Simulation summary

formula  space group  system  theory  remark  result
Hf₂MnIr intermetallic  P4/mmm  -  HSE06 hybrid DFT  doubtful: it includes the strain energy of another functional's geometry  heat of formation -0.39 eV/atom
La2O3  R-3c  -  HSE06 hybrid DFT  -  unit cell dimension a 6.220 Å; length of lattice vector c 15.72 Å
titanium zirconium molybdenum telluride Ti₂ZrMoTe₈  -  nanosheet  HSE06 hybrid DFT  doubtful: this k-mesh is coarse for a metal  work function 5.10 eV
Sc₃Ru₂Ir intermetallic  P4/mmm  (110) facet, 9.0 Å thick  r2SCAN meta-GGA  -  mean nearest-neighbour (NN) spacing 2.716 Å; distance between the top and bottom atomic planes of the slab 6.830 Å; closest atom–atom distance 2.688 Å
SnMg₂SiAs₄  I-4  -  HISS  -  calculated energy gap 2.21 eV
ruthenium platinum nickel germanide Ru₃PtNi₃Ge₄  P3m1  Pt_Ni[0] defect (site 2 of 3), 33-atom supercell, elemental reference states  r2SCAN+rVV10  -  formation enthalpy 0.33 eV
barium strontium tantalum oxide Ba₃SrTa₂O₉  P-3m1  -  DFT (PBEsol)  -  largest normal-mode wavenumber at the simulation cell's Brillouin-zone center 832.4 1/cm
Zn₄Cd₂S₅Se  Cm  Vac_Zn[0] defect (site 4 of 4), supercell of 36 atoms  HSE06 hybrid DFT  doubtful: the run may have ended in a false, metastable or unconverged electronic or spin state  calculated maximum bandgap in the neighbourhood of the Fermi energy 1.874 eV; calculated electronic gap between occupied and empty levels 0.000 eV